Computed values

| formula | symmetry | system | method | remark | result |
|---|---|---|---|---|---|
| ZnSnTe₂ | P3m1, no. 156 | - | r²SCAN | doubtful: it includes the strain energy of another functional's geometry | heat of formation -0.30 eV atom⁻¹ |
| TiPtNi2 | P4/mmm | - | GGA-PBEsol | - | near-Fermi-level density of states (DOS, window half-width ≈ 0.2 eV) 0.310 states/eV per atom; mean carrier speed at the Fermi energy 2.466 10⁵ m/s; Hill-averaged shear modulus G_H 120.8 GPa; Young's modulus (Voigt–Reuss–Hill average) 309.0 GPa; single-crystal elastic constant C11 358.1 GPa; single-crystal elastic constant C12 175.9 GPa |
| AlB2-type ZrB₂ | - | - | optPBE-vdW | without LO-TO splitting | ω_max(Γ) 748 cm⁻¹ |
| IrRuY | Imma, no. 74 | -1.5% biaxial strain in the (001) plane | HSE | - | near-Fermi-level density of states (DOS, window half-width ≈ 0.2 eV) 0.703 states/eV per atom; strain energy 4.375 meV per atom; ⟨σ_∥⟩ (tension positive) -2.808 GPa |
| Sn₂STe₃ | P3̄m1, no. 164 | - | optPBE-vdW | - | theoretical band-gap energy 0.00 eV |
| Ac₂SeSBr₂ | P4̄m2, no. 115 | +1.5% biaxial strain in the (001) plane, other dimensions held | r²SCAN | - | static dielectric constant κ 14.4 |
| ThLiNS | R3̄m, no. 166 | on the lattice of LiThNSe | HSE | - | theoretical E_g^dir 2.950 eV |
| GaAlY | P6̄m2, no. 187 | on the lattice of YAlSi | r²SCAN | - | (ρλ)_ab 13.98 10⁻¹⁶ Ω m² |
| Gd₂B | R3̄m, no. 166 | - | GGA-PBEsol | - | unit-cell edge length a 3.797 Å; cell parameter along the c axis 17.77 Å; mass density 7.306 g/cm³; nearest-neighbor distance averaged over all atoms 2.586 Å |
| In₃Te₂S₂ | C2/m, no. 12 | - | HSE | - | cell volume per atom 26.6 Å3/atom |
| Hg₃CdTe₄ | R3m, no. 160 | at 2 GPa | GGA-PBEsol | without LO-TO splitting | ω_max(Γ) 158 cm⁻¹ |
| SnCu₂BeTe₄ | I4̄, no. 82 | - | MACE-MPA-0 (machine-learned potential) | without LO-TO splitting | ω_max(Γ) 437 cm⁻¹ |
| Ag₂GeS₂Te | Cmc2₁, no. 36 | +1.5% shear strain between [010] and [001] | r²SCAN | - | strain energy 0.242 meV per atom; shearing stress 0.206 GPa |
| CsRbZn2Sb2 | P-3m1 | - | HSE | - | theoretical E_g^dir 1.173 eV; hole conductivity effective mass (directional harmonic mean) 0.139 m0 |
| SrCaSeTe | R3m, no. 160 | - | HISS | - | theoretical band-gap energy 2.78 eV |
| Ni₅CoPtFe | P4/mmm, no. 123 | - | HSE | - | heat of formation -0.20 eV atom⁻¹ |
| Au₃Zr₂Mg | P4/mmm, no. 123 | - | GGA-PBEsol | without LO-TO splitting | ω_max(Γ) 240 cm⁻¹ |
| SnSi₃ | R3̄m, no. 166 | - | HSE12s | - | theoretical E_g^dir 0.899 eV |
| NaAlS2 | I-42d | - | LDA | - | hole conductivity effective mass (directional harmonic mean) 0.689 m0 |
| Al₄InSbAs₄ | Imm2, no. 44 | at 6 GPa | PET-OMAD-S (machine-learned potential) | - | cell volume per atom 22.9 Å3/atom |
| Ru5Ni | P-6m2 | at 5 GPa | r²SCAN | without LO-TO splitting | ω_max(Γ) 279 cm⁻¹ |
| MoVSi₂ | Pmm2, no. 25 | - | r2SCAN+rVV10 | - | wavenumber of the lowest-lying optical phonon at the Brillouin zone centre (negative if imaginary) 170.1 cm⁻¹ |
| Mo₂TiZrN₂ | Pm, no. 6 | - | GGA-PBEsol | without LO-TO splitting | ω_max(Γ) 603 cm⁻¹ |
| CaLiSb | P4/nmm, no. 129 | - | LDA | doubtful | electron effective mass 0.19 m0 |
| SnTi₄AgC₂ | P6̄m2, no. 187 | on the lattice of MgTi4SnC2 | r²SCAN | - | phonon-limited basal-plane resistivity at room temperature 30.05 micro-ohm cm; phonon contribution to the c-axis resistivity at room temperature 205.9 micro-ohm cm; electron-phonon coupling constant λ 0.492; electronic mean free path at room temperature 5.700 nm |
| AlTiSr₂O₆ | Fm3̄m, no. 225 | - | HSE | - | near-Fermi-level density of states (DOS, window half-width ≈ 0.2 eV) 0.340 states/eV per atom |
| GaNiO₃ | P6₃/mmc, no. 194 | +1% biaxial strain in the (11-20) plane | rev-vdW-DF2 | - | near-Fermi-level density of states (DOS, window half-width ≈ 0.2 eV) 0.263 states/eV per atom; spin polarization near E_F 98.74 %; highest spin magnetic moment among all atomic sites 0.751 μ_B |
| Sc₂GeSe | P6₃/mmc, no. 194 | on the lattice of Sc2GeTe | r²SCAN | - | near-Fermi-level density of states (DOS, window half-width ≈ 0.2 eV) 0.131 states/eV per atom |
| CdI2-type VTe₂ | - | +4.5% shear strain between [1-100] and [11-20] | rVV10 | - | near-Fermi-level density of states (DOS, window half-width ≈ 0.2 eV) 0.731 states/eV per atom; mean carrier speed at the Fermi energy 2.256 10⁵ m/s; spin polarization near E_F 67.81 %; highest spin magnetic moment among all atomic sites 1.368 μ_B; strain energy 1.227 meV per atom; shearing stress 0.547 GPa |
| Al₃PtZr₃Ge₂ | P6̄2m, no. 189 | - | AM05 | - | heat of formation -0.80 eV atom⁻¹ |
| Li2SrSiO4 | I-42m | - | SCAN | - | theoretical E_g^dir 6.378 eV |
| H | I4/mmm, no. 139 | at 3 GPa | HSE06+D3 | doubtful: two programs disagree under rVV10 | cell parameter along the c axis 3.693 Å; nearest-neighbor distance averaged over all atoms 0.742 Å; minimum first-shell coordination distance d_min of H 0.742 Å; first-shell H bond distance (max.) 0.742 Å; volume change -34.25 % |